First-principles data

[RPBE on rescaled PBEsol geometries] Mo (#229), surface step with line direction [11̄0] on the (110) plane, unreconstructed, monatomic step, from vicinal (3 3 2̄), terrace width 4.7 Å (remark: such dipoles came out smaller than the few measured ones): electric dipole moment of one repeat length of step (positive for work function change ΔΦ < 0) = 0.357 D
[LDA on rescaled PBEsol geometries] AlNi (#221), surface step running in the [011] direction on the (100) facet with aluminum termination, unreconstructed, one layer high, from the vicinal (5 -1 1) surface with terraces 10.1 Å wide, second lowest-energy edge termination in PBEsol at midway chemical potentials, whose least coordinated atom is Al with 6 neighbours, stoichiometric (remark: such dipoles came out smaller than the few measured ones): electric dipole moment of one repeat length of step (positive for work function change ΔΦ < 0) = 0.059 D
[r²SCAN+rVV10 on rescaled PBEsol geometries] Ru (P63/mmc), step along [-12-10] on the (10-10) surface, unreconstructed, terrace ending in a close pair of planes, one layer high, from the vicinal (20-21) surface with terraces 8.5 Å wide, lowest-energy edge termination in PBEsol, whose least coordinated atom is Ru with 8 neighbours (remark: such dipoles came out smaller than the few measured ones): electric dipole moment of one repeat length of step (positive for work function change ΔΦ < 0) = -0.049 D
[LDA on rescaled PBEsol geometries] NiSi₂, B-steps, running along a close-packed direction with triangular microfacets, on the (111) surface, fluorite structure, unreconstructed, terrace ending in a whole Si-Ni-Si layer, one layer high, from the vicinal (110) surface with terraces 4.4 Å wide, second lowest-energy edge termination in PBEsol at midway chemical potentials, whose least coordinated atom is Ni with 4 neighbours, with 1 fewer Si atom per period than the crystal and its terraces would have (remark: rough, as it depends on the slab's thickness; such dipoles came out smaller than the few measured ones): electric dipole moment of one repeat length of step (positive for work function change ΔΦ < 0) = -0.088 D
[PBEsol] MoSi₂, surface step with line direction [11̄1] on the (110) plane, C11b structure, unreconstructed, one layer high, from the vicinal (4 3 -1) surface with terraces 13.7 Å wide, second lowest-energy edge termination in PBEsol at midway chemical potentials, whose least coordinated atom is Si with 5 neighbours, with 1 more Si atom per period than the crystal and its terraces would have (remark: such dipoles came out smaller than the few measured ones): electric dipole moment of one repeat length of step (positive for work function change ΔΦ < 0) = -0.548 D
[RPBE on rescaled PBEsol geometries] Al (#225), A-type step on the (111) surface, unreconstructed, monatomic step, from vicinal (557), terrace width 13.9 Å (remark: such dipoles came out smaller than the few measured ones): electric dipole moment of one repeat length of step (positive for work function change ΔΦ < 0) = -0.074 D
[RPBE on rescaled PBEsol geometries] CoSi₂, open [112̄] step on the (111) surface, C1 (fluorite) structure, non-reconstructed stepped (132) surface, whole Si-Co-Si sandwich outermost, one-layer steps between 7.5 Å terraces, energetically most favourable edge in PBEsol halfway between the chemical potential limits, edge coordination down to 5 at Si, surplus of 1 Si per step period over crystal and terraces (remark: such dipoles came out smaller than the few measured ones): electric dipole moment of one repeat length of step (positive for work function change ΔΦ < 0) = 0.265 D
[r²SCAN+rVV10 on rescaled PBEsol geometries] Cu (#225), open [112̄] step on the (111) surface, unreconstructed, monatomic step, from vicinal (132), terrace width 5.0 Å (remark: such dipoles came out smaller than the few measured ones): electric dipole moment of one repeat length of step (positive for work function change ΔΦ < 0) = 0.268 D
[PBEsol] AlRu (#221), surface step with line direction [11̄0] on the (110) plane, vicinal (5 5 1̄), terrace width = 14.9 Å, step height = 1 layer, unreconstructed, minimum-energy edge termination (PBEsol, midpoint μ), CN_min = 7 (Al), Al excess vs bulk + terraces = 0.5 atoms/period (remark: such dipoles came out smaller than the few measured ones): electric dipole moment of one repeat length of step (positive for work function change ΔΦ < 0) = 0.097 D
[r²SCAN+rVV10 on rescaled PBEsol geometries] TiN (#225), open step along [112̄] on the N-terminated (111) surface, most stable PBEsol step-edge termination at mid-range chemical potentials (least coordinated atom: N, CN 3), N-deficient by 1 per step repeat unit referenced to crystal plus terraces, without reconstruction, 1 layer high, derived from the (375) vicinal face with 7.4 Å terraces (remark: such dipoles came out smaller than the few measured ones): electric dipole moment of one repeat length of step (positive for work function change ΔΦ < 0) = 2.616 D
[PBEsol] Ir (#225), open [112̄] step on the (111) surface, unreconstructed, monatomic step, from vicinal (132), terrace width 5.4 Å (remark: such dipoles came out smaller than the few measured ones): electric dipole moment of one repeat length of step (positive for work function change ΔΦ < 0) = 0.349 D
[RPBE on rescaled PBEsol geometries] Ag (#225), A-type step on the (111) surface, unreconstructed, monatomic step, from vicinal (557), terrace width 14.1 Å (remark: such dipoles came out smaller than the few measured ones): electric dipole moment of one repeat length of step (positive for work function change ΔΦ < 0) = 0.086 D
[r²SCAN+rVV10 on rescaled PBEsol geometries] Ta (#229), surface step with line direction [001] on the (110) plane, unreconstructed, monatomic step, from vicinal (210), terrace width 7.0 Å (remark: such dipoles came out smaller than the few measured ones): electric dipole moment of one repeat length of step (positive for work function change ΔΦ < 0) = 0.480 D
[PBEsol] Rh (#225), A-type step on the (111) surface, unreconstructed, monatomic step, from vicinal (223), terrace width 10.8 Å (remark: such dipoles came out smaller than the few measured ones): electric dipole moment of one repeat length of step (positive for work function change ΔΦ < 0) = 0.151 D
[r²SCAN+rVV10 on rescaled PBEsol geometries] ScAl₃, open [112̄] step on the (111) surface, L12 structure, unreconstructed, one layer high, from the vicinal (132) surface with terraces 5.8 Å wide, lowest-energy edge termination in PBEsol at midway chemical potentials, whose least coordinated atom is Sc with 6 neighbours, with 0.33 more Sc atoms per period than the crystal and its terraces would have (remark: such dipoles came out smaller than the few measured ones): electric dipole moment of one repeat length of step (positive for work function change ΔΦ < 0) = 1.420 D
[RPBE on rescaled PBEsol geometries] WSi2, step along [1-11] on the (110) surface, C11b structure, unreconstructed, one layer high, from the vicinal (2 1 -1) surface with terraces 5.9 Å wide, lowest-energy edge termination in PBEsol at midway chemical potentials, whose least coordinated atom is Si with 5 neighbours, stoichiometric (remark: such dipoles came out smaller than the few measured ones): electric dipole moment of one repeat length of step (positive for work function change ΔΦ < 0) = -0.217 D